Formula, Space group, Theory, Result
K3PrTb2O6, C2/m, r2SCAN meta-GGA, nearest neighbours (Tb–O) 2.33 Å; nearest neighbours (Pr–O) 2.42 Å; nearest neighbours (K–O) 2.75 Å
C14H24Cu2O22, P-1, r2SCAN+rVV10, nearest neighbours (H–O) 0.97 Å; nearest neighbours (H–C) 1.09 Å; nearest neighbours (C–O) 1.24 Å; nearest neighbours (Cu–O) 1.93 Å
trigonal Zr10Ge6C, #162, r2SCAN meta-GGA, nearest neighbours (Zr–C) 2.36 Å; nearest neighbours (Zr–Ge) 2.78 Å; nearest neighbours (Zr–Zr) 2.83 Å
tetragonal hafnium zirconium cobalt boride (HfZrCo4B4), #123, r2SCAN meta-GGA, nearest neighbours (B–B) 1.98 Å; nearest neighbours (Co–B) 2.05 Å; nearest neighbours (Hf–B) 2.63 Å; nearest neighbours (Zr–B) 2.64 Å
monoclinic Pb4(BO3)2(SO4), #14, r2SCAN meta-GGA, nearest neighbours (B–O) 1.37 Å; nearest neighbours (S–O) 1.47 Å; nearest neighbours (Pb–O) 2.29 Å
LuRu2, P63/mmc, r2SCAN meta-GGA, nearest neighbours (Ru–Ru) 2.51 Å; nearest neighbours (Lu–Ru) 3.05 Å
tetragonal Zr-Ti-Al compound ZrTiAl2, #123, r2SCAN meta-GGA, nearest neighbours (Al–Al) 2.91 Å; nearest neighbours (Zr–Ti) 2.91 Å
TlPbBiCl6, P-31c, r2SCAN+rVV10, nearest neighbours (Bi–Cl) 2.72 Å; nearest neighbours (Pb–Cl) 2.89 Å; nearest neighbours (Tl–Cl) 3.16 Å
tetragonal La2Ni4SbAs3, #115, r2SCAN meta-GGA, nearest neighbours (Ni–As) 2.39 Å; nearest neighbours (Ni–Sb) 2.48 Å; nearest neighbours (La–Ni) 3.12 Å
SrAu2In6, P4/mmm, r2SCAN meta-GGA, nearest neighbours (Au–Au) 2.71 Å; nearest neighbours (Au–In) 2.86 Å; nearest neighbours (In–In) 3.17 Å; nearest neighbours (Sr–Au) 3.45 Å
K2NbI8, C2/m, r2SCAN+rVV10, nearest neighbours (Nb–I) 2.76 Å; nearest neighbours (I–I) 3.17 Å; nearest neighbours (K–I) 3.39 Å
Sc6Ir5Cu, Immm, r2SCAN meta-GGA, nearest neighbours (Sc–Cu) 2.78 Å; nearest neighbours (Sc–Ir) 2.78 Å